Calculated properties

When a Ga atom (with a share of the trapped electrons; neighbours O at 1.84, 1.92 and 1.98 Å; nearest metal Ga at 2.40 Å; 1.66 Å from the defect) at an O vacancy holding one H (charge -1; as H on metal; the missing O was bonded to 3 Ga; nearest metals Ga at 1.6 Å, Ga at 1.7 Å, Ga at 2.1 Å, Ga at 3.2 Å and Ga at 3.6 Å) in a-GaZnO (Ga:Zn = 5:1) is calculated with LAK on r2SCAN geometries (remark: such values missed their lab check; a learned potential made the glass; metals trap two of the electrons), the nuclear quadrupole coupling constant C_Q of ⁷¹Ga is -28.9 MHz and the electric field gradient asymmetry parameter is 0.62.
When a Ga atom (bonded to 4 O; 3.52 Å from the defect) at an O vacancy holding two H (charge 0; as two H on metals; the missing O was bonded to 2 In and 1 Ga; nearest metals Ga at 1.8 Å, In at 2.1 Å, In at 2.5 Å, Ga at 3.0 Å and Zn at 3.0 Å) in a-InGaZnO (In:Ga:Zn = 2:3:1) is calculated with HSE06 on r2SCAN geometries (remark: such values missed their lab check; a learned potential made the glass), the nuclear quadrupole coupling constant C_Q of ⁷¹Ga is 11.8 MHz.
We ran HSE06 on r2SCAN geometries on a Ga atom (bonded to 5 O at 1.87 to 1.98 Å) in a-InGaZnO (In:Ga:Zn = 2:1:3) (sample 3, generated by quenching, no defect introduced) (remark: such values missed their lab check; a learned potential made the glass) and found that its nuclear quadrupole coupling constant C_Q of ⁷¹Ga is 11.5 MHz.
When a Ga atom (bonded to 5 O; 3.71 Å from the defect) at an O vacancy holding one H (charge -1; as H on metal; the missing O was bonded to 3 Ga; nearest metals Ga at 2.0 Å, Ga at 2.2 Å, Ga at 2.2 Å, Ga at 3.4 Å and In at 3.5 Å) in a-InGaO (In:Ga = 1:5) is calculated with r²SCAN (remark: such values missed their lab check; a learned potential made the glass; it may ionize in a larger cell; metals trap two of the electrons, and in HSE06 such forms are almost never as stable as charge +1), the nuclear quadrupole coupling constant C_Q of ⁷¹Ga is 11.2 MHz and the electric field gradient asymmetry parameter is 0.80.
We ran HSE06 on r2SCAN geometries on a Ga atom (bonded to 4 O; to 5 O without the defect; 2.34 Å from the defect) at interstitial H (charge -1; as a hydroxyl; nearest metals Ga at 2.3 Å, Ga at 2.5 Å, Ga at 2.5 Å, Ga at 2.6 Å and Ga at 2.7 Å) in a-InGaZnO (In:Ga:Zn = 1:4:1) (remark: such values missed their lab check; a learned potential made the glass; it may ionize in a larger cell; metals trap two of the electrons, and in HSE06 such forms are almost never as stable as charge +1) and found that its nuclear quadrupole coupling constant C_Q of ⁷¹Ga is -27.2 MHz.
We ran HSE06 on r2SCAN geometries on a Ga atom (bonded to 4 O; 3.38 Å from the defect) at an O vacancy holding two H (charge +2; as one H on metal and a hydroxyl; the missing O was bonded to 1 Ga and 3 Zn; nearest metals Zn at 1.7 Å, Zn at 2.0 Å, Zn at 2.9 Å, Ga at 3.0 Å and Zn at 3.1 Å) in a-GaZnO (Ga:Zn = 1:2) (remark: such values missed their lab check; a learned potential made the glass; includes a lasting rearrangement of the glass) and found that its nuclear quadrupole coupling constant C_Q of ⁷¹Ga is 16.7 MHz.
When a Ga atom (bonded to 4 O at 1.81 to 1.90 Å) in amorphous In-Ga-Zn oxide (In:Ga:Zn = 1:2:1) (defect-free, quenched sample 8) is calculated with HSE06 on r2SCAN geometries (remark: such values missed their lab check; a learned potential made the glass), the nuclear quadrupole coupling constant C_Q of ⁷¹Ga is -21.6 MHz.
When a Ga atom (with a share of the trapped electrons; neighbours O at 1.89, 1.90 and 1.90 Å; nearest metal In at 2.70 Å; 1.47 Å from the defect) at an O vacancy (charge 0; the missing O was bonded to 1 In and 2 Ga; nearest metals Ga at 1.5 Å, In at 1.5 Å, Ga at 2.5 Å, Ga at 3.3 Å and In at 3.4 Å) in a-InGaO (In:Ga = 1:2) is calculated with LAK on r2SCAN geometries (remark: such values missed their lab check; a learned potential made the glass), the nuclear quadrupole coupling constant C_Q of ⁷¹Ga is -17.3 MHz and the electric field gradient asymmetry parameter is 0.51.
When a Ga atom (bonded to 4 O at 1.79 to 1.90 Å) in amorphous Ga-Zn oxide (Ga:Zn = 2:1) (defect-free, quenched sample 4) is calculated with HSE06 on r2SCAN geometries (remark: such values missed their lab check; a learned potential made the glass), the nuclear quadrupole coupling constant C_Q of ⁷¹Ga is -24.4 MHz.
We ran HSE06 on r2SCAN geometries on a Ga atom (bonded to 4 O; 3.02 Å from the defect) at an O vacancy (charge +2; the missing O was bonded to 3 Ga; nearest metals Ga at 2.1 Å, Ga at 2.2 Å, Ga at 3.0 Å, Ga at 3.1 Å and Ga at 3.3 Å) in Ga2O3 in the amorphous phase (remark: such values missed their lab check; a learned potential made the glass) and found that its nuclear quadrupole coupling constant C_Q of ⁷¹Ga is -19.6 MHz.
We ran HSE06 on r2SCAN geometries on a Ga atom (with a share of the trapped electrons; neighbours O at 1.86, 1.87 and 1.89 Å; nearest metal In at 2.53 Å; 1.68 Å from the defect) at an O vacancy holding one H (charge -1; as H on metal; the missing O was bonded to 2 In and 1 Ga; nearest metals Ga at 1.7 Å, In at 1.8 Å, In at 2.2 Å, Ga at 3.1 Å and Ga at 3.4 Å) in amorphous In-Ga-Zn oxide (In:Ga:Zn = 3:2:1) (remark: such values missed their lab check; a learned potential made the glass; it may ionize in a larger cell; metals trap two of the electrons, and in HSE06 such forms are almost never as stable as charge +1) and found that its nuclear quadrupole coupling constant C_Q of ⁷¹Ga is -12.1 MHz and its electric field gradient asymmetry parameter is 0.21.
When a Ga atom (neighbours O at 1.83, 1.88 and 1.88 Å; H at 1.63 Å; nearest metal Ga at 3.14 Å; 1.63 Å from the defect) at an O vacancy holding two H (charge 0; as two H on metals; the missing O was bonded to 2 In and 1 Ga; nearest metals In at 1.8 Å, Ga at 2.0 Å, In at 2.9 Å, Zn at 3.1 Å and In at 3.3 Å) in a-InGaZnO (In:Ga:Zn = 3:1:1) is calculated with LAK on r2SCAN geometries (remark: such values missed their lab check; a learned potential made the glass; includes a lasting rearrangement of the glass), the nuclear quadrupole coupling constant C_Q of ⁷¹Ga is 8.3 MHz and the electric field gradient asymmetry parameter is 0.83.
We ran HSE06 on r2SCAN geometries on a Ga atom (bonded to 4 O; 2.77 Å from the defect) at interstitial H (charge -1; as a hydroxyl; nearest metals In at 2.6 Å, Ga at 2.7 Å, In at 2.8 Å, Ga at 2.8 Å and In at 2.8 Å) in a-InGaZnO (In:Ga:Zn = 2:2:1) (remark: such values missed their lab check; a learned potential made the glass; metals trap two of the electrons, and in HSE06 such forms are almost never as stable as charge +1; includes a lasting rearrangement of the glass) and found that its nuclear quadrupole coupling constant C_Q of ⁷¹Ga is 14.4 MHz.
We ran LAK on r2SCAN geometries on a Ga atom (bonded to 4 O; 3.05 Å from the defect) at interstitial H (charge -1; as H on metal; nearest metals Zn at 1.7 Å, Zn at 1.8 Å, Ga at 3.0 Å, Ga at 3.1 Å and Ga at 3.1 Å) in a-GaZnO (Ga:Zn = 1:1) (remark: such values missed their lab check; a learned potential made the glass; usually not the lowest form at this charge) and found that its nuclear quadrupole coupling constant C_Q of ⁷¹Ga is 14.6 MHz.
When a Ga atom (with a share of the trapped electrons; neighbours O at 1.88, 1.94 and 1.95 Å; nearest metal In at 2.73 Å; 1.62 Å from the defect) at an O vacancy holding one H (charge -1; as H on metal; the missing O was bonded to 2 In and 1 Ga; nearest metals Ga at 1.6 Å, In at 1.9 Å, In at 2.4 Å, In at 3.1 Å and Ga at 3.1 Å) in a-InGaO (In:Ga = 2:1) is calculated with r²SCAN (remark: such values missed their lab check; a learned potential made the glass; metals trap two of the electrons, and in HSE06 such forms are almost never as stable as charge +1), the nuclear quadrupole coupling constant C_Q of ⁷¹Ga is -22.4 MHz and the electric field gradient asymmetry parameter is 0.18.
When a Ga atom (bonded to 4 O; 3.81 Å from the defect) at an O vacancy (charge 0; the missing O was bonded to 3 In and 1 Zn; nearest metals In at 1.7 Å, Zn at 1.8 Å, In at 2.1 Å, In at 2.6 Å and Zn at 3.5 Å) in a-InGaZnO (In:Ga:Zn = 2:1:2) is calculated with r²SCAN (remark: such values missed their lab check; a learned potential made the glass), the nuclear quadrupole coupling constant C_Q of ⁷¹Ga is -16.3 MHz and the electric field gradient asymmetry parameter is 0.85.
We ran LAK on r2SCAN geometries on a Ga atom (bonded to 4 O; 3.57 Å from the defect) at an O vacancy (charge 0; the missing O was bonded to 1 Ga and 3 Zn; nearest metals Zn at 1.2 Å, Ga at 1.4 Å, Zn at 3.0 Å, Zn at 3.2 Å and Ga at 3.2 Å) in a-InGaZnO (In:Ga:Zn = 1:3:2) (remark: such values missed their lab check; a learned potential made the glass; includes a lasting rearrangement of the glass) and found that its nuclear quadrupole coupling constant C_Q of ⁷¹Ga is 23.2 MHz.
When a Ga atom (bonded to 5 O; 2.50 Å from the defect) at interstitial H (charge +1; as a hydroxyl; nearest metals In at 2.4 Å, Ga at 2.4 Å, Ga at 2.5 Å, In at 2.6 Å and In at 3.8 Å) in a-InGaO (In:Ga = 1:1) is calculated with r²SCAN (remark: such values missed their lab check; a learned potential made the glass), the nuclear quadrupole coupling constant C_Q of ⁷¹Ga is 11.5 MHz and the electric field gradient asymmetry parameter is 0.66.